DFT results

| crystal | space group | case | functional | remark | result |
|---|---|---|---|---|---|
| Cd2SSe | R-3m | +0.8% isotropic strain within the (0001) plane | PBE+D3 | - | volume 21.9 Å3/atom |
| Li2MnO8Ta3 | R3m | - | GGA-PBE | - | net magnetic moment μ 0.30 μB per atom |
| Heusler Ag2InSc | - | - | GGA-PBE | - | minimum optical phonon frequency ω_min at the Γ point (imaginary modes negative) 99.45 1/cm |
| MoO12W3 | P4mm | -1.5% isotropic strain within the (001) plane | PET-MAD-S 1.6 (machine-learned potential) | - | volume 13.8 Å3/atom |
| AgCuLi2S2 | P-6m2 | P = 4 GPa | DFT-LDA | - | volume 14.1 Å3/atom |
| As2LiNaSe4 | Cm | -1% [010] uniaxial strain | HSE | - | computed minimum vertical band gap 0.899 eV |
| InGaAlSb3 | P3m1 | +4.5% shear strain between [1-100] and [0001] | MACE-MPA-0+D3(BJ) (machine-learned potential) | - | strain energy per atom 3.688 meV/atom; shearing stress 0.860 GPa |
| SiSn | R3m | - | r²SCAN+rVV10 | doubtful | density of electronic states g(E) within roughly 0.2 eV on either side of the Fermi level 0.087 states/eV per atom |
| YCuMn3O8 | P3m1 | - | PBE+U | - | volume 11.6 Å3/atom |
| B6Fe3MnNi2 | Amm2 | - | MACE-MPA-0 (machine-learned potential) | - | Voigt–Reuss–Hill shear modulus 141.8 GPa; Young's modulus (Voigt–Reuss–Hill average) 349.6 GPa |
| HS | P63mc | - | r²SCAN+rVV10 | - | ΔEf 0.29 eV atom⁻¹ |
| Al3V3N8 | Pm | - | rev-vdW-DF2 | doubtful: it includes the strain energy of another functional's geometry | ΔEf -1.06 eV atom⁻¹ |
| S5SeW3 | - | two-dimensional crystal | BLYP | - | electron band mass 0.33 mₑ |
| CdHgSe2 | P3m1 | - | rev-vdW-DF2 | - | computed bandgap energy 0.00 eV |
| Ga2In3Sb5 | Cm | -2.4% [100] uniaxial strain | PET-MAD-S 1.6+D3(BJ) (machine-learned potential) | - | volume 31.5 Å3/atom |
| FeNi3O12Sr6 | R32 | - | PBE+U | - | maximum local spin moment 4.230 μB |